{"formula": "beta-Ga2O3", "sg": "C2/m", "case": "substitutional Gd impurity at the Ga site (GdGa), oct. Ga site, charge state 0", "xc": "PBEsol", "Gd self-force constant along the softest principal axis [eV/Å²]": 14.0, "on-site force constant of Gd along the intermediate principal axis [eV/Å²]": 19.2, "largest eigenvalue of the on-site force-constant matrix of Gd [eV/Å²]": 23.4}